1. zirconia (ZrO2) in Pca2_1, orthorhombic, polar orthorhombic, axes b < c < a, uniaxial tension along [010], other stresses relaxed: r²SCAN shortest Zr-O distance (among the unstrained crystal's neighbours, at the highest stress) 2.12 Å, longest Zr-O distance (among the unstrained crystal's neighbours, at the highest stress) 2.37 Å, shortest O-O distance (among the unstrained crystal's neighbours, at the highest stress) 2.47 Å, longest O-O distance (among the unstrained crystal's neighbours, at the highest stress) 2.47 Å